an O vacancy with added 2 H near the interface of amorphous Al2O3 on amorphous InGa3Zn2O8 (2.6 Å into the amorphous InGa3Zn2O8 from interface 1) was studied in HSE06 (remark: one site in one model; shallow levels aren't counted; the passivant doesn't stay bonded at the defect; includes a wider rearrangement of the stack; its depth differs with its charge), where its stable defect charge at EF − EV = 0, with EV that of a-InGa3Zn2O8 equals 4 e and its most stable charge state when EF lies at the CBM of a-InGa3Zn2O8 equals 2 e.
O vacancy near the amorphous HfO2/amorphous InGa3Zn2O8 interface (6.3 Å into the amorphous InGa3Zn2O8 from interface 1, at a site bonded to 2 Ga + 1 In) was studied in HISS (remark: one site in one model; shallow levels aren't counted; a nearby site is lower; a lower state of another sort isn't counted; a lower structure may be missing), where its stable defect charge at EF − EV = 0, with EV that of a-InGa3Zn2O8 equals 2 e and its most stable charge state when EF lies at the CBM of a-InGa3Zn2O8 equals 0.00 e.